First-principles data

formula & symmetry & measured & functional & result \\
\hline
zinc-blende cadmium selenide & F4̄3m & CdSe (F-43m): Young's modulus = 53 GPa (film, on GaSb (211)B substrate, nanoindentation); CdSe (P63mc): shear modulus = 15.3 GPa & optB88-vdW & G_Hill 13.19 GPa; E_Hill 36.15 GPa; C11 56.44 GPa; C12 41.52 GPa; C44 19.32 GPa; highest Gamma-point phonon wavenumber of the calculated cell 174.6 cm^-1 \\
Ni₂GeSi & P2₁/m & - & PET-OMat-S (machine-learned potential) & G_Hill 55.37 GPa; E_Hill 147.4 GPa \\
Li2TaNbO6 & R3 & - & PBEsol & G_Hill 38.99 GPa; E_Hill 102.1 GPa; mixing energy relative to LiNbO₃ and LiTaO₃ in the R3̄ structure 0.969 meV/atom; νH 0.309; longitudinal acoustic velocity (polycrystalline average) 4.955 km/s; S-wave velocity of the polycrystalline material 2.603 km/s \\
PtNiGeSi & Pmc2₁ & - & MACE-MPA-0 (machine-learned potential) & G_Hill 63.33 GPa; E_Hill 166.6 GPa \\
HfTiV2O8 & Pm & - & PET-OMat-S (machine-learned potential) & G_Hill 24.75 GPa; E_Hill 67.45 GPa; highest Gamma-point phonon wavenumber of the calculated cell 954.7 cm^-1; mixing energy relative to TiVO₄ and HfVO₄ in the Pmc21 structure 0.577 meV/atom; νH 0.363; longitudinal acoustic velocity (polycrystalline average) 5.680 km/s \\
Mo₃SiC₄ & P4̄3m & - & PET-OMat-S (machine-learned potential) & G_Hill 44.19 GPa; E_Hill 124.2 GPa; highest Gamma-point phonon wavenumber of the calculated cell 687.4 cm^-1; mixing energy relative to SiC and MoC in the F4̄3m structure 186.3 meV/atom; νH 0.405; longitudinal acoustic velocity (polycrystalline average) 6.715 km/s \\
BiSbSe2I2 & Pmc21 & - & PET-OMAD-S+D3(BJ) (machine-learned potential) & G_Hill 15.58 GPa; E_Hill 40.04 GPa; νH 0.285 \\
AlInO3 & R3c & - & SevenNet-l3i5+D3(BJ) (machine-learned potential) & G_Hill 97.26 GPa; E_Hill 245.8 GPa; C11 363.1 GPa; C12 151.6 GPa; C13 86.81 GPa; C33 240.1 GPa \\